First-principles data

- Al6CuCo (Pmmm), neutral antisite Cu on the Co sublattice, 32-atom cell: GGA-PBEsol mean density of states in a window of roughly ±0.4 eV centred on EF 0.436 states/eV per atom
- Mg3CaO8 (R-3): r²SCAN effective mass of electrons 1.58 mₑ
- (11-20) RuMoGe surface (P-6m2), 4.2 Å film: r²SCAN+D3(BJ)+SOC mean density of states in a window of roughly ±0.2 eV centred on EF 0.795 states/eV per atom
- Pd7Fe (Fm-3m), neutral missing Pd atom (next to 12 Pd), 32-atom cell, Fe-rich: SevenNet-l3i5 (machine-learned potential) defect formation enthalpy ΔHf 0.86 eV
- SnAg2Au (I-4m2), substitutional Cd impurity at the Au site, 1 in 8: HSE mean density of states in a window of roughly ±0.4 eV centred on EF 0.255 states/eV per atom
- ordered Si0.5Ge0.5 (Cmc2_1), substitutional Bi impurity at the Ge site (next to 3 Ge and 1 Si), 1 in 18: GFN1-xTB (tight binding) theoretical gap between the highest occupied and lowest unoccupied levels 0.000 eV
- Sn8IrCa2 (P4/mmm), substitutional Sr impurity at the Ca site, 1 in 8: optB88-vdW (remark: doubtful: it includes the strain energy of another functional's geometry) substitution energy E_sub -0.20 eV
- SiC (Cm): r²SCAN+D4 mean density of states in a window of roughly ±0.4 eV centred on EF 0.071 states/eV per atom
- (1 1 1) L12 In3Yb surface, 5.3 Å film: WC (remark: doubtful) mean density of states in a window of roughly ±0.2 eV centred on EF 0.632 states/eV per atom
- Ru3V2Nb3 (Amm2): r²SCAN average volume per atom 15.1 Å^3/atom
- AgPt6Zr (P4/mmm): BEEF-vdW K0 185 GPa
- Pd4LaGe2 (P4_2/mnm), substitutional Al impurity at the Ge site, 1 in 8: PET-OMat-S (machine-learned potential) substitution energy E_sub -0.19 eV
- (11-20) AlInSbAs surface (P3m1), 4.3 Å film: GGA-PBEsol surface energy per unit area 0.47 J/m^2
- Au7Mn (I4/mmm): BLYP mean density of states in a window of roughly ±0.4 eV centred on EF 0.425 states/eV per atom, largest local magnetic moment (spin contribution) 4.059 μ_B
- SnInSr2 (P2_1/m): r²SCAN+SOC (remark: doubtful: it includes the strain energy of another functional's geometry) heat of formation -0.71 eV per atom
- Cs2PdSb2 (Cmcm), (010) surface, 7.5 Å film: PET-OMat-S (machine-learned potential) surface energy per unit area 0.11 J/m^2
- Ga6PSb5 (Pm), substitutional Si impurity at the Ga site (site 2 of 6), 1 in 12: GGA-PBEsol mean density of states in a window of roughly ±0.4 eV centred on EF 0.100 states/eV per atom
- Be2Hf (P6/mmm), (11-20) surface, 9.4 Å film: r²SCAN surface energy per unit area 2.75 J/m^2
- Cs2BiCl5 (I4mm): PBEsol+D3 theoretical largest spacing between adjacent energy levels near the Fermi level 3.354 eV, theoretical gap between the highest occupied and lowest unoccupied levels 3.354 eV
- HgSe, neutral missing Hg atom in a sheet, 32-atom cell, Hg-rich: PET-OMat-S+D3(BJ) (machine-learned potential) defect formation enthalpy ΔHf 0.83 eV
- TiIrCoSi (F-43m), (110) surface, 10.4 Å film: GGA-PBEsol (remark: not the ground state) surface energy per unit area 1.78 J/m^2
- CuCdAlS3 (Cm), neutral Cd vacancy, 36-atom cell, from the pure elements: LDA (remark: doubtful: it includes the strain energy of another functional's geometry) defect formation enthalpy ΔHf 2.30 eV
- AlCu2Ag (P4mm), neutral missing Cu atom (9-fold site), 32-atom cell: LDA mean density of states in a window of roughly ±0.4 eV centred on EF 0.273 states/eV per atom
- (0 1 0) In2CdCu2Se5 surface (Cm), 6.2 Å film: GGA-PBEsol (remark: doubtful: the gap is so narrow that the bands may be crossed or inverted) theoretical minimum vertical band gap 0.101 eV
- Ni3C (P6322), neutral C-on-Ni antisite, 24-atom cell, Ni-rich: AM05 (remark: doubtful: it includes the strain energy of another functional's geometry) defect formation enthalpy ΔHf 3.21 eV
- V2Sn2PtSe10 (Cm), 2D sheet, 2 layers: rVV10 (remark: not the ground state; doubtful) cleaving energy 0.44 J/m^2
- (1 1 1) In2Y6N surface (Fm-3m), 5.5 Å film: r²SCAN+D3(BJ)-ATM vacuum work function 3.71 eV
- MnFe7 (Cmmm), (010) surface, 3.9 Å film: GGA-PBEsol (remark: doubtful) surface energy per unit area 2.87 J/m^2
- Cs2HOCl (P2_1/m): r²SCAN+rVV10 (remark: doubtful) direction-averaged hole mass mh (harmonic mean) 3.683 mₑ
- Mg3CdZn3O7 (R3m), neutral Mg vacancy (site 1 of 3), 42-atom cell, from the pure elements: HSE (remark: doubtful: it includes the strain energy of another functional's geometry) defect formation enthalpy ΔHf 9.52 eV
- Ti2In5 (P4/mbm): r²SCAN+rVV10 mean density of states in a window of roughly ±0.4 eV centred on EF 0.622 states/eV per atom
- YAsS4 (P-1): LDA effective mass of electrons 0.79 mₑ